DFT results

[r²SCAN] Na3Ag in Pmmn: root mean square Fermi velocity = 8.49 10⁵ m/s, plasma frequency along the a axis = 4.84 eV, Drude plasma frequency for E ∥ b = 4.91 eV, c-axis plasma frequency = 4.91 eV
[r²SCAN] Ti5Sn3 in P63/mcm: root mean square Fermi velocity = 2.20 10⁵ m/s, plasma frequency along the a axis = 1.77 eV, Drude plasma frequency for E ∥ b = 1.77 eV, c-axis plasma frequency = 2.58 eV
[r²SCAN] InZr4N3 in P63/mmc: root mean square Fermi velocity = 3.63 10⁵ m/s, plasma frequency along the a axis = 2.42 eV, Drude plasma frequency for E ∥ b = 2.42 eV, c-axis plasma frequency = 2.56 eV
[r²SCAN] 1T-RhTe2 in P-3m1: root mean square Fermi velocity = 7.32 10⁵ m/s, plasma frequency along the a axis = 5.96 eV, Drude plasma frequency for E ∥ b = 5.96 eV, c-axis plasma frequency = 4.57 eV
[r²SCAN] ZrNb3C4 in I4/mmm: root mean square Fermi velocity = 7.01 10⁵ m/s, plasma frequency along the a axis = 6.64 eV, Drude plasma frequency for E ∥ b = 6.64 eV, c-axis plasma frequency = 5.14 eV
[r²SCAN] SrPtZn in Pnma: root mean square Fermi velocity = 6.86 10⁵ m/s, plasma frequency along the a axis = 3.77 eV, Drude plasma frequency for E ∥ b = 4.58 eV, c-axis plasma frequency = 3.99 eV
[r²SCAN] half-Heusler MgNiSb: root mean square Fermi velocity = 7.23 10⁵ m/s, plasma frequency along the a axis = 5.93 eV, Drude plasma frequency for E ∥ b = 5.93 eV, c-axis plasma frequency = 5.93 eV
[r²SCAN] LaCoSi2 in Cmcm: root mean square Fermi velocity = 4.73 10⁵ m/s, plasma frequency along the a axis = 4.45 eV, Drude plasma frequency for E ∥ b = 2.23 eV, c-axis plasma frequency = 5.10 eV
[r²SCAN] Ti2Ag in I4/mmm: root mean square Fermi velocity = 4.43 10⁵ m/s, plasma frequency along the a axis = 3.69 eV, Drude plasma frequency for E ∥ b = 3.69 eV, c-axis plasma frequency = 4.49 eV
[r²SCAN] MgAl2Si2 in P-3m1: root mean square Fermi velocity = 4.31 10⁵ m/s, plasma frequency along the a axis = 1.78 eV, Drude plasma frequency for E ∥ b = 1.78 eV, c-axis plasma frequency = 1.94 eV
[r²SCAN] Sc2Pd3Ga in P-3m1: root mean square Fermi velocity = 4.55 10⁵ m/s, plasma frequency along the a axis = 4.12 eV, Drude plasma frequency for E ∥ b = 4.12 eV, c-axis plasma frequency = 4.55 eV
[r²SCAN] ThSi2-type BaGe2 in I41/amd: root mean square Fermi velocity = 4.60 10⁵ m/s, plasma frequency along the a axis = 2.94 eV, Drude plasma frequency for E ∥ b = 2.94 eV, c-axis plasma frequency = 2.28 eV